clean, distorted cubic TaN(100) surface, O atom (in C3H5O2; bonded to C, and to Ta of the surface; one of 2 alike) of reacted EtCOOH (split into C3H5O2 (on Ta) and H (on Ta)), coverage 0.65 per nm² | r²SCAN ΔSCF on r²SCAN+rVV10 geometries (remark: its lab check passed, but had no case like this; the thin slab distorts; the surface is metastable, as it has a lower form; the slab is probably too thin, so it may be 0.4 eV off; other products may be lower) | core-level O 1s binding energy (from the Fermi level, calibrated to one measured line) 532.52 eV
Cu9Mg2La in P6_3/mmc, r2SCAN structure | DFT-PBEsol | ballistic conductance per area (across the (0001) plane) 0.552 ×10¹⁵ S/m² | ballistic conductance per area (across the (10-10) plane) 0.370 ×10¹⁵ S/m² | ballistic conductance per area (across the (11-20) plane) 0.377 ×10¹⁵ S/m² | ballistic conductance per area (across the (10-11) plane) 0.396 ×10¹⁵ S/m²
HfCp(NMe2)3 adsorbed on fluorinated β-Ga2O3(010), with 2.9 terminal F and 8.7 bridging F per nm², coverage 0.73 per nm², intact | r²SCAN+rVV10 (remark: not checked against measurements; the surface is metastable, as it has a lower form) | adsorption energy (negative if bound) -3.35 eV
gaseous S2F10, name: disulfur decafluoride | r²SCAN-D4//ωB97X-D3(BJ) (remark: not checked against measurements) | vertical electron affinity 1.27 eV | anion vertical detachment energy 4.49 eV
aqueous cleavage of the Ge-Ge bond of GeH3-GeH3 (a cluster model of germanium) by F⁻, 3 further explicit waters, etchant at 1 mol/L, direct path with no adduct | LC-ωPBE-D3(BJ)/SMD//B3LYP-D4 (remark: this method missed its lab check; the change with temperature is unreliable; ωB97M-V's barriers for Ge and SiGe are far above those from measured etch rates) | log10 of the Eyring rate per bond in s⁻¹ (80 °C, 1 mol/L of etchant) -13.0
copper in Fm-3m, freestanding (111) thin film (t = 3.92 nm), 19 atomic layers, 300 K, current along [1-21] | PBEsol on rescaled r²SCAN geometries (remark: not checked against measurements) | ballistic conductance per width 55.0 G₀/nm | ballistic conductance per cross-sectional area 1.09 ×10¹⁵ S/m² | ratio to the bulk's ballistic conductance per area 0.959 | ratio to the bulk's conductivity (at the same constant relaxation time) 0.931
tetragonal (P42/nmc) ZrO2 with uncompensated vacancies on 4.69% of the O sites, stress-free, Zr32O61 cell | HSE06 on r²SCAN+rVV10 geometries (remark: not checked against measurements) | theoretical band gap (counting any defect levels) 1.74 eV
(0001) face of 4H-SiC with a single hydrogen atom on every outermost silicon, reaction Si-H* + MoO2Cl2 → Si-(MoO2Cl2·H)*, 0.98 nm² cell, gas at 10 Pa | transition-state theory on ωB97M-V//r²SCAN+rVV10 (remark: r2SCAN+rVV10 missed its lab check on sticking probabilities; on the hexagonally stacked one of this polytype's two terraces; the product can fall back, so it assumes a further step that takes 1 s) | log10 of the net rate per site in s⁻¹, ignoring competing reactions (150 °C) -11.5 | log10 of the net rate per site in s⁻¹, ignoring competing reactions (250 °C) -9.4 | log10 of the net rate per site in s⁻¹, ignoring competing reactions (350 °C) -8.0 | log10 of the net rate per site in s⁻¹, ignoring competing reactions (450 °C) -7.6
*CH2NH2 → *CHNH2 + *H over Ru(10-11) | optB88-vdW//rev-vdW-DF2 (remark: the same calculation in rev-vdW-DF2 missed its lab check) | activation barrier from the adsorbed reactant 0.38 eV
bare (111)-oriented rhodium surface, Mo atom (in MoO2; bonded to 2 O, and to 3 Rh of the surface) of the adsorbed product of the step MoO2Cl* → MoO2* + Cl* (earlier: MoO2Cl2 dissociates at its bond to Cl), coverage 1.01 per nm² | PBEsol ΔSCF on r²SCAN+rVV10 geometries (remark: not checked against measurements; the product may have lower forms; less sure for a transition metal in a compound) | core-level Mo 3d5/2 binding-energy shift (relative to Mo bonded to 2 O and 2 Cl in gaseous MoO2Cl2, after adding the adsorbate-free surface's work function) -5.11 eV
reaction Ti(N(CH3)2)4* → Ti(N(CH3)2)3* + N(CH3)2* on Si-terminated C49-TiSi2(021) (axes a < c < b) | r²SCAN+rVV10//rev-vdW-DF2 (remark: this method puts whole depositions too far uphill) | reaction energy (each species adsorbed separately) -1.23 eV
W (110), bare, reaction HfCpCl3 → C5H4Cl3Hf* + H* (by C-H scission; HfCpCl3 = trichloro(cyclopentadienyl)hafnium) at a full inhibitor layer of acetylacetone (enol) (bound by Hacac → C5H7O2* + ½ H2; 2.7 per nm²), 1.48 nm² cell | r²SCAN+rVV10 | reacting C-H distance at the transition state 1.52 Å | reacting H-W distance at the transition state 1.83 Å | reacting C-W distance at the transition state 2.39 Å
Si(100)-(2×1), with one OH and one H on each dimer, and every OH on the same side of the row, bis(ethylcyclopentadienyl)ruthenium adsorbed on a full inhibitor layer of (dimethylamino)trimethylsilane (bound by SiMe3(NMe2) + H* → SiC3H9* + C2H7N; 3.4 per nm²), less one molecule per cell,, 1.18 nm² cell | transition-state theory on r²SCAN+rVV10 (remark: not checked against measurements; with estimated vibrations) | Arrhenius activation energy of molecular desorption (250 °C) 0.82 eV | log10 of the prefactor of molecular desorption in s⁻¹ (250 °C) 18.2 | log10 of the rate constant of molecular desorption in s⁻¹ (150 °C) 8.5 | log10 of the rate constant of molecular desorption in s⁻¹ (250 °C) 10.4 | log10 of the rate constant of molecular desorption in s⁻¹ (350 °C) 11.6
amorphous gallium zinc oxide with an atomic Ga:Zn ratio of 1:2, O atom (bonded to 2 Ga and 1 Zn at 1.83 to 1.97 Å), defect-free, quenched sample 2 | LAK on r²SCAN geometries (remark: such values missed their lab check; a learned potential made the glass) | quadrupole coupling C_Q of ¹⁷O 3.64 MHz
zinc-blende AlP in F-43m, Cu on Al's site, charge -2, no free-carrier scattering, 1e20 defects/cm³ | HSE06 (partly with r²SCAN force constants) + T-matrix and Boltzmann transport (remark: the same calculation in r2SCAN missed its lab check on dopants that give free carriers; the defect's scattering is probably a little low) | mean phonon-defect scattering rate from the force-constant change alone (1 THz) 0.037 ns⁻¹ | mean phonon-defect scattering rate from the force-constant change alone (1.5 THz) 0.20 ns⁻¹ | mean phonon-defect scattering rate from the force-constant change alone (2 THz) 0.71 ns⁻¹ | mean phonon-defect scattering rate from the force-constant change alone (3 THz) 9.3 ns⁻¹ | mean phonon-defect scattering rate from the force-constant change alone (4 THz) 70 ns⁻¹ | mean phonon-defect scattering rate from the force-constant change alone (6 THz) 73 ns⁻¹
free-standing α-Al2O3 in the corundum structure (R-3c, (10-10) slab, thickness = 12 cation layers), indexed on a 4.8 × 4.8 × 13.0 Å cell, with 3 HF taken up on each face per 62 Å² cell | r²SCAN+rVV10 (remark: not checked against measurements) | surface energy (mean of both faces, relative to the crystal and free HF at 0 K) 0.60 J/m² | energy relative to the bulk α (corundum, R-3c) phase and free HF at 0 K 96.9 meV per cation | energy change from the bare film (per HF taken up, negative if favorable) -2.632 eV
dissociation of adsorbed Ta(CH3) into adsorbed Ta and adsorbed CH3 on the Al-terminated Al3Ta(110) surface | RPBE//rev-vdW-DF2 (remark: this method puts whole depositions too far uphill) | reaction energy (each species adsorbed separately) 0.42 eV
amorphous In-Ga-Zn-O (In:Ga:Zn = 3:2:1), In atom (neighbours O at 2.13, 2.16, 2.16 and 2.26 Å; H at 2.32 Å; nearest metal In at 3.20 Å; 2.0 Å from the defect) at an O vacancy holding one H (charge 0; as H on metal; the missing O was bonded to 3 In; nearest metals In at 2.0 Å, In at 2.3 Å, In at 2.5 Å, In at 3.0 Å and In at 3.5 Å) | HSE06 on r²SCAN geometries (remark: not checked against measurements; a learned potential made the glass; it may ionize in a larger cell; this method's Ga and In couplings were 30 to 70% too small in two measured radicals; the isotropic part lacks core polarization; this form is never the stable one in HSE06) | isotropic ¹¹⁵In hyperfine coupling 1704 MHz | principal ¹¹⁵In hyperfine value (smallest in size) 1664 MHz | principal ¹¹⁵In hyperfine value (middle in size) 1669 MHz | principal ¹¹⁵In hyperfine value (largest in size) 1778 MHz
single gas-phase pair of neutral Ti and I atoms, lowest electronic state found, head-on collision, by centre-of-mass energy | scalar-relativistic PBE0 (remark: not checked against measurements) | distance of closest approach (at 1000 eV) 0.613 Å | distance of closest approach (at 3000 eV) 0.4277 Å
monoclinic P21/c HfO2 with 3.12% cation-site Sr doping and 1.56% of O sites vacant for charge compensation, stress-free, one quasi-random Hf31SrO63 cell | r²SCAN+rVV10 | mean static permittivity (at fixed strain) 17.4 | lowest principal static permittivity (at fixed strain) 14.5 | middle principal static permittivity (at fixed strain) 18.3 | highest principal static permittivity (at fixed strain) 19.4
substitutional F on the O site in amorphous In-Ga-O (In:Ga = 3:1), mean over 3 sites with 1 In + 1 Ga around the defect's anion, Fermi level at the conduction band minimum, against ½F2 and ½O2 | hybrid DFT (HSE06) (remark: a learned potential made the glass; not checked against measurements; some sites trap no further electrons) | formation energy (charge +1) -1.18 eV
aluminium nitride, P_Al center, charge -3, spin 1/2, about C1 symmetry, nucleus: Al with 4 N at 1.85 to 1.90 Å, 4.67 Å from the atom with the most spin | hybrid DFT (HSE06) (remark: this charge is never the stable one) | quadrupole coupling eQVzz/h of ²⁷Al -3.15 MHz | field-gradient asymmetry η 0.65 | net spin on the atom (in its Voronoi cell) 0.006 electrons | net s spin on the atom (in its PAW sphere) 0.001 electrons | net p spin on the atom (in its PAW sphere) 0.002 electrons | net d spin on the atom (in its PAW sphere) 0.001 electrons
(-111)-oriented monoclinic HfO2 after surface hydroxylation (2.3 × 10¹⁴ terminal and 2.3 × 10¹⁴ bridging OH groups/cm²), C atom (in C9H24HfN3; bonded to 3 H and N; one of 3 alike) of the adsorbed product of the step O-H* + Hf(NEtMe)4 → O-Hf(NEtMe)3* + HNEtMe, coverage 0.76 per nm² | PBEsol ΔSCF on r²SCAN+rVV10 geometries (remark: not checked against measurements; the product may have lower forms) | core-level C 1s binding-energy shift (relative to C bonded to 3 H and N in gaseous Hf(NEtMe)4) -0.07 eV
cobalt monosilicide in P2_13, vanadium substitutional on Co | RPBE (remark: it's magnetic in only some functionals) | local magnetic moment of the V defect atom along the cell's 1.05 μB
V_O defect in the interface region of SiO2 on GaN(1-100), 3.5 Å into the amorphous SiO2 from interface 2, at a site bonded to 2 Si | hybrid DFT (HSE06) (remark: one site in one model; a metastable level; this method missed its lab check) | transition level above valence band of amorphous SiO2 (+1/0) 2.70 eV | transition level below conduction band of amorphous SiO2 (+1/0) 4.77 eV
gaseous TaF3Cl2⁺, doublet, cation of: dichlorotrifluorotantalum | ωB97X-D3(BJ) | largest Cl-Ta-F angle 152 degrees | smallest F-Ta-F angle 100 degrees | largest F-Ta-F angle 112 degrees
single gas-phase pair of neutral Sr and Mo atoms, lowest electronic state found, head-on collision, by centre-of-mass energy | scalar-relativistic r²SCAN (remark: not checked against measurements) | distance of closest approach (at 1000 eV) 0.651 Å | distance of closest approach (at 3000 eV) 0.4656 Å
α-arsenic(III) telluride in C2/m, Si_As center, on the 4i site with 6 Te neighbours at a mean 2.87 Å | r²SCAN+rVV10 with HSE06 band edges (remark: spin-orbit coupling matters here, and is left out; a charge may not be stable; this method missed its lab check) | transition level above valence band (+1/0) 0.41 eV | transition level below conduction band (+1/0) 0.35 eV | transition level above valence band (0/-1) 0.49 eV | transition level below conduction band (0/-1) 0.27 eV
gaseous ReF5 | PW6B95-D3(BJ)//ωB97X-D3(BJ) (remark: the singlet is spin-contaminated, so the true gap may be twice this; strong spin-orbit coupling is left out) | energy of the singlet relative to the triplet 34.4 kJ/mol
bixbyite indium sesquioxide in Ia-3, Li_In center, C2-symmetric In site, charge -2, no free-carrier scattering, 1e20 defects/cm³ | PBEsol (partly with r²SCAN force constants) + T-matrix and Boltzmann transport (remark: the same calculation in r2SCAN missed its lab check on dopants that give free carriers; the defect's scattering is probably a little low; the change in the bonds probably reaches beyond the atoms calculated; rough, as an atom is too loosely held to be harmonic) | reduction of the lattice thermal conductivity at 300 K 16 % | added thermal resistivity at 300 K 15 m K/kW
hydroxylated (0001) surface of hexagonal La2O3 with 10.0 OH groups per nm², reaction O-Hf(C5H5)(NMe2)2* + H2O → O-Hf(C5H5)(NMe2)(OH)* + HNMe2 (co-reactant's ligand exchange; following O-H* + HfCp(NMe2)3 → O-Hf(C5H5)(NMe2)2* + HNMe2; the grafted Hf is bonded to one O and one OH of the surface), 1.20 nm² cell | RPBE//r²SCAN+rVV10 (remark: r2SCAN+rVV10 missed its lab check on barriers; includes a rearrangement after desorption; the barrier may be largely the molecule's release from another site) | overall barrier (largest rise from any state to a later one, desorption included) 0.31 eV
electron-impact ion-pair formation from gas-phase As(OH) giving As⁺ + OH⁻ | B2GP-PLYP-D3(BJ)//ωB97X-D3(BJ) (remark: not checked against measurements; an atom's spin-orbit lowering may be too small) | thermochemical threshold energy at 0 K 11.14 eV